compound & space group & functional & softest optical mode frequency at q = 0 (negative if unstable) [cm^-1] \\
\hline
monoclinic Ir-Co compound IrCo2 & C2/m, #12 & MACE-MPA-0 (machine-learned potential) & 98.62 \\